Simulation summary

weissbergite (TlSbS<sub>2</sub>), structure relaxed with r2SCAN+rVV10 by CAM-B3LYP => theoretical least direct gap 4.38 eV [observed: smallest direct gap = 1.69 eV (300 K, reflectivity)]
IrAs<sub>3</sub> in Im-3, No. 204 by r2SCAN+D3 => isotropic shear modulus 99.3 GPa, isotropic Young's modulus 244 GPa, isotropic Poisson's ratio 0.227, elastic constant C11 294 GPa, elastic constant C12 76.3 GPa, elastic constant C13 76.3 GPa